First-principles data

We ran r2SCAN+rVV10 on ZrSSe [P3m1] and found that its formation enthalpy is -1.7 eV atom⁻¹.
We ran PBE on cubic SrCsBr3 [Pm-3m, No. 221] and found that its νH is 0.292, its vL (polycrystal) is 2.811 km/s, its vt (polycrystal) is 1.524 km/s and its θD from the mean sound velocity is 143.6 K.
When a nanosheet of PtSSe is calculated with LDA, the formation enthalpy is -0.4 eV atom⁻¹.
We ran PBE+D4 on CuCaOSe [Pmmm, No. 47] (with the lattice vectors of CaCuOS) and found that its ⟨vF⟩ is 6.175 10⁵ m/s.
We ran PBE on a nanosheet of AlBN2 and found that its electron affinity χ is 1.9 eV.
We ran SevenNet-0+D3(BJ) (machine-learned potential) on La2GeSiO7 [Cm, No. 8] and found that its volume is 15 Å3/atom.
When CuMg2 [Fddd, No. 70] (ε_[010] = +2%, uniaxial) is calculated with r²SCAN, the d_max from Mg to its first coordination shell is 3.426 angstrom and the average lateral strain is -0.406 %.
We ran PBE on In3As2Sb [Imm2, No. 44] (ε_[100] = -2%, uniaxial) and found that its unit-cell parameter a is 4.396 angstrom, its unit cell dimension b is 13.45 angstrom, its c-axis lattice parameter is 6.393 angstrom, its ρ_calc is 5.412 g cm⁻³, its average nearest-neighbour interatomic distance is 2.706 angstrom and its shortest Sb–neighbor distance in the first coordination shell is 2.820 angstrom.
When RuHfN2 [P-6m2, No. 187] is calculated with PBE, the volume is 11 Å3/atom.
We ran mBJ on In4SbAs2P [P-42m, No. 111] and found that its harmonic average of the effective mass of holes over crystal directions is 0.108 m_e.
When AlGaIn2O6 [R3, No. 146] is calculated with PBEsol, the elastic stiffness coefficient c13 is 99.25 GPa, the elastic stiffness coefficient c33 is 244.0 GPa, the elastic stiffness coefficient c44 is 77.16 GPa, the νH is 0.291, the vL (polycrystal) is 6.683 km/s and the vt (polycrystal) is 3.628 km/s.
When CdPbSe2 [Cm, No. 8] (with the lattice vectors of PbZnSe2) is calculated with HSE06@PBE, the calculated direct band gap is 1.597 eV.